Computed values

PBEsol run on monoclinic Ca1 Mg3 Se4 in Cm, 3 GPa finished: wavenumber of the lowest-lying optical phonon at the Brillouin zone centre (negative if imaginary) = 56.24 1/cm, mean clamped-ion dielectric constant = 5.226, direction-averaged n(0) = 2.286
r2SCAN-L run on tetragonal Cr5 W3 in P4/mmm finished: volume = 13.2 A^3/atom
PET-OMAD-S (machine-learned potential) run on tetragonal B1 O4 V1 in I4_1/amd finished: bulk modulus B_0 = 271 GPa
LDA run on Lu2FeZnO6 in R-3 (remark: doubtful: it includes the strain energy of another functional's geometry) finished: formation energy = -2.72 eV per atom
SevenNet-0+D3(BJ) (machine-learned potential) run on monoclinic yttrium orthoniobate (YNbO4) in P2/c finished: bulk modulus B_0 = 145 GPa
LDA run on rhombohedral Cs1 O3 Rb1 Sn2 in R-3m, (10-10) plane strained biaxially by -0.8% finished: computed direct gap E_g,dir = 0.750 eV
HSE06 run on rhombohedral ordered Mg0.4Zn0.6S0.6Te0.4 in R3m finished: volume = 24.6 A^3/atom
SevenNet-l3i5 (machine-learned potential) run on trigonal Mg1 S2 Sn1 in P3m1 finished: wavenumber of the lowest-lying optical phonon at the Brillouin zone centre (negative if imaginary) = 52.04 1/cm